We ran r2SCAN+rVV10 on Tl(10-11) (P63/mmc) grown on WC(10-11) (P-6m2), fit 4 and found that its work per unit area to separate the interface into two free surfaces is 1.96 J/m2, its shortest distance across the interface is 2.75 angstrom and its contact potential difference Φ(Tl) − Φ(WC) is -0.627 eV.
When CaHBr(001) (P4/nmm) grown on CuGaSe2(110) (I-42d) is calculated with r2SCAN+rVV10, the work per unit area to separate the interface into two free surfaces is 0.215 J/m2, the shortest distance across the interface is 3.55 angstrom and the interface dipole potential step ΔV is -0.0371 eV.
We ran r2SCAN+rVV10 on Fm-3m LaH2(111) on P41212 TeO2(110) (remark: this method failed a lab check: work of separation) and found that its work per unit area to separate the interface into two free surfaces is 2.40 J/m2.
We ran r2SCAN+rVV10 on AuSn(10-10) (P63/mmc) grown on La2O2S(0001) (P-3m1) (remark: this method failed a lab check: work of separation) and found that its work per unit area to separate the interface into two free surfaces is 0.578 J/m2.
We ran r2SCAN+rVV10 on MgF2(101) (P42/mnm) grown on Mg3Sb2(01-11) (P-3m1), fit 2 and found that its work per unit area to separate the interface into two free surfaces is 0.246 J/m2, its shortest distance across the interface is 2.04 angstrom and its interface dipole potential step ΔV is -0.274 eV.
When Fm-3m Cu(100) on Pmc21 AlGaN2(010) [wurtzite (10-10)] is calculated with r2SCAN+rVV10 (remark: this method failed a lab check: work of separation), the work per unit area to separate the interface into two free surfaces is 2.18 J/m2.
When Hf3Ge2(100) (P4/mbm) grown on InGaN2(110) (Pmc21) [wurtzite (10-10)] is calculated with r2SCAN+rVV10 (remark: this method failed a lab check: work of separation), the work per unit area to separate the interface into two free surfaces is 3.00 J/m2.
When Fe(110)/ZrO2(101) (tetragonal zirconia structure) is calculated with r2SCAN+rVV10 (remark: this method failed a lab check: a work of adhesion's change between two substrates), the reversible work per unit area to separate the interface into two free surfaces is 1.66 J/m2, the work of adhesion Wad (at most 2γ_metal) is 1.66 J/m2 and the contact angle is 115 deg. In experiments on Fe on ZrO2, the work of adhesion is 1.37 J/m² (liquid metal, in Ar + H2, sessile drop contact angle).
We ran r2SCAN+rVV10 on CrB(010) (Cmcm) grown on V3S(110) (I-42m) and found that its work per unit area to separate the interface into two free surfaces is 3.87 J/m2, its shortest distance across the interface is 2.17 angstrom and its contact potential difference Φ(CrB) − Φ(V3S) is 0.486 eV.
When SrMg2Sb2(0001) (P-3m1) grown on ZnSnP2(110) (I-42d) is calculated with r2SCAN+rVV10, the work per unit area to separate the interface into two free surfaces is 0.830 J/m2, the shortest distance across the interface is 2.45 angstrom and the interface dipole potential step ΔV is -1.22 eV.
When NbPd3(001) (I4/mmm) grown on CoB(210) (Pnma) is calculated with r2SCAN+rVV10, the work per unit area to separate the interface into two free surfaces is 4.98 J/m2, the shortest distance across the interface is 2.07 angstrom and the contact potential difference Φ(NbPd3) − Φ(CoB) is -0.582 eV.
When AgAlO2(11-20) (P63/mmc) grown on BiNbO4(100) (Pnna) is calculated with r2SCAN+rVV10, the work per unit area to separate the interface into two free surfaces is 1.41 J/m2, the shortest distance across the interface is 1.85 angstrom and the interface dipole potential step ΔV is -0.309 eV.
When CuAu(101) on HfO2(001) (baddeleyite structure) is calculated with r2SCAN+rVV10 (remark: this method failed a lab check: a work of adhesion's change between two substrates), the reversible work per unit area to separate the interface into two free surfaces is 1.05 J/m2, the work of adhesion Wad (at most 2γ_metal) is 1.05 J/m2 and the contact angle is 105 deg.
When Cu3Au(100) (Pm-3m) grown on Ru5Si3(010) (Pbam) is calculated with r2SCAN+rVV10, the work per unit area to separate the interface into two free surfaces is 3.68 J/m2, the shortest distance across the interface is 2.36 angstrom and the contact potential difference Φ(Cu3Au) − Φ(Ru5Si3) is -0.0682 eV.
When Ru(10-10) (P63/mmc) grown on NaNO3(10-14) (R-3c) is calculated with r2SCAN+rVV10 (remark: this method failed a lab check: work of separation), the work per unit area to separate the interface into two free surfaces is 0.595 J/m2.
When In(110) (I4/mmm) grown on PdCu3(100) (Pm-3m), fit 2 is calculated with r2SCAN+rVV10, the work per unit area to separate the interface into two free surfaces is 2.49 J/m2, the shortest distance across the interface is 2.52 angstrom and the contact potential difference Φ(In) − Φ(PdCu3) is -0.942 eV.